Simulation summary

brannerite-type MgV2O6 in C2/m, interstitial Mg; r2SCAN with HSE06 band edges (remark: further charges may be stable); zero-phonon line (ZPL) for hole capture at q = +1: 2.81 eV; relaxation energy for hole capture in charge state +1: 0.44 eV; average phonon energy for hole capture in charge state +1: 92 meV; lower bound to the Huang-Rhys S factor for hole capture at a centre in charge state +1: 4.8; classical NMP hole-capture barrier (initial charge state +1): 3.19 eV; free-to-bound emission peak (radiative hole capture, initial q = +1): 2.37 eV
Gd₃Bi₀.₅Sb₀.₅O₃ in #12, configurationally random alloy; r2SCAN meta-GGA; energy of mixing: 0.3 meV atom⁻¹; solid-solution interaction parameter W: 0.009 eV per shared site; net spin magnetic moment per atom: 0.00 Bohr magnetons per atom; ρ: 8.35 g/cm^3; volume in excess of the Vegard's law prediction: 0.0 %
Y₄PdGa₁₂ in #229, (100) surface plane, Ga termination above Y₄Ga₂; r2SCAN meta-GGA; work function φ: 3.51 eV
ordered Cd₀.₅Zn₀.₅Te in #115, (100) surface plane, CdTe termination above ZnTe, from the bulk band edges; r2SCAN+rVV10; E_vac − E_CBM: 3.97 eV
defect chalcopyrite ZnAl₂Se₄, (001) surface plane, half a plane of Al termination above 2 Se, from the bulk band edges; r2SCAN meta-GGA; E_vac − E_CBM: 4.60 eV
CaAu₂Si₂ in #139, (101) surface plane, Ca termination above Au; r2SCAN meta-GGA; work function φ: 2.35 eV
La₄RuN in #12; r2SCAN+rVV10; exfoliation energy per unit area: 69.4 meV Å⁻²; exfoliation energy: 315 meV atom⁻¹; N(EF) of the monolayer: 0.94 per eV per atom; work function of the layer: 3.07 eV; single-layer total magnetization: 0.96 μB per formula unit
La2Ti2O7 in P21, F on O's site, site 2a at 0.4 0.76 0.06; r2SCAN with HSE06 band edges (remark: further charges may be stable); unpaired electron number in the q = +1 state: 0.00; unpaired electron number in the q = 0 state: 1
Ca₃PdAg₂ in #123, (101) surface plane, CaAg termination above CaPd; r2SCAN meta-GGA; work function φ: 3.04 eV
HfZr5C6 in C2/m, (10-1) surface, ending in HfZr5C6 over HfZr5C6; r2SCAN meta-GGA; Δz of surface C (positive away from the slab center): -0.02 Å; Δz of surface Zr (positive away from the slab center): -0.08 Å; Δz of surface Hf (positive away from the slab center): -0.12 Å
BiNbO4 in P-1, Bi vacancy, site 2i at 0.22 0.17 0.13; r2SCAN with HSE06 band edges (remark: further charges may be stable); unpaired electron number in the q = +2 state: 1; unpaired electron number in the q = +1 state: 2; unpaired electron number in the q = -3 state: 0.00
EuCuAs in #194, (101̄2) surface plane, CuAs termination above 2 Eu; r2SCAN meta-GGA; Eu magnetic moment (topmost sites, within atomic spheres): 6.84 Bohr magnetons